{"compound": "substitutional Sn at the Rh site of the Σ5 (310)[001] symmetric tilt grain boundary in CsCl-type RhAl", "system": "Rh substitutional site, 1.3 Å off the boundary plane, 1 solute/0.84 nm²", "method": "DFT (r2SCAN)", "remark": "not checked against measurements", "segregation energy from a substitutional site in bulk RhAl (negative if bound) [eV]": -2.96}